Computed values

Compound & Space group & Case & Method & Remark & E$_f$ [eV/atom] \\
\hline
Ba$_2$Sr$_3$Pd & Immm, orthorhombic & - & rev-vdW-DF2 & doubtful: it includes the strain energy of another functional's geometry & -0.21 \\
PbGeSi14C4 & P1 & - & GGA-PBEsol & doubtful: it relaxed to a cell whose proportions differ from the given one's by over 8% & 0.29 \\
TaFeB$_4$ & P6/mmm, hexagonal & - & r²SCAN & - & -0.33 \\
MgHgTe$_2$ & Pmn2$_1$, orthorhombic & - & WC & doubtful: it includes the strain energy of another functional's geometry & -0.47 \\
Ni$_3$Sn$_2$Sb$_2$ & Cm, monoclinic & - & MACE-MPA-0 (machine-learned potential) & - & -0.22 \\
PdSeICl & P$\bar{1}$, triclinic & sheet, 1 monolayer & r2SCAN+rVV10 & - & -0.43 \\
CuCoSi & P$\bar{6}$2m, hexagonal & - & GGA-PBEsol & - & -0.34 \\
BaIrNiCu & R3m, rhombohedral & - & MACE-MPA-0 (machine-learned potential) & - & -0.09 \\
RbMnO$_2$ & P$\bar{1}$, triclinic & - & HSE & not the ground state & -1.77 \\
Ga$_2$PBi & I$\bar{4}$2d, tetragonal & - & GGA-PBEsol & - & -0.13 \\
Cu$_4$CdSn$_3$Bi$_4$ & P$\bar{4}$3m, cubic & - & GGA-PBEsol & - & 0.08 \\
CuFeCoSn2 & Pmma & - & HSE & doubtful & 0.00 \\
Hf2PdNi3Al2 & P3m1 & - & PET-OMat-S (machine-learned potential) & - & -0.68 \\
InGa$_2$P$_2$Sb & Imm2, orthorhombic & - & HSE & - & -0.30 \\
HfTi$_7$Al$_2$N$_6$ & P3m1, trigonal & - & MACE-MPA-0 (machine-learned potential) & - & -1.48 \\
Ni2Co3Ru5 & Amm2 & - & GGA-PBEsol & - & 0.14 \\